{"formula": "InTiAs2", "sg": "#156", "case": "(11-20) surface, film 4.2 angstroms in thickness", "xc": "PET-OMat-S (machine-learned potential)", "surface formation energy [J/m^2]": 0.4}